Simulation summary

Calculations on SiMe3(NMe2) adsorbed on bare β-Si3N4(10-10) (coverage 0.76 per nm², intact) with r²SCAN+rVV10 (remark: a bond of the surface opens) yield a shortest bond length between an N atom of the adsorbate and an Si atom of the surface of 1.87 Å, a largest adsorption-induced change in Si-N bond length of 0.166 Å, a largest adsorption-induced change in C-N bond length of 0.054 Å and a largest adsorption-induced change in Si-C bond length of -0.031 Å.